Computed values

Compound, Space group, Case, Theory, Remark, Electron affinity [eV]
Tl3Cd2I7(010) surface, Pbam, 7.4 Å thick film, HSE06 hybrid DFT, -, 3.28
ordered InSe0.5S0.5, Pmn2_1, "ultrathin sheet, 2-layer stack", TASK, -, 3.83
ScBi2SbTe6, Pm, "ultrathin sheet, layer number N = 1", DFT-LDA, doubtful, 4.70
calcium pyrovanadate (Ca2V2O7), C2/m, "(110) surface, 11.2 Å thick film", PBEsol+U, -, 2.86